Formula  Space group  System  Functional  V/N [Å³ per atom]
Si5Ge3  P-43m  -2.25% uniaxial strain along [110]  GGA-PBEsol  20.8
NbOTe  Cmmm, No. 65  -  GGA-PBE  18.9